Calculated properties

NbCr3 (Immm)
functional: MACE-MPA-0 (machine-learned potential)
atomic volume: 13.6 Å³ per atom

Mg4HgS2Se3 (R3m, no. 160)
functional: HSE06
atomic volume: 25.5 Å³ per atom

RbBa2O6At (R-3)
functional: r2SCAN+D3(BJ)-ATM
atomic volume: 18.2 Å³ per atom

GeSi3 (Cmcm)
functional: PET-OMAD-S (machine-learned potential)
atomic volume: 20.6 Å³ per atom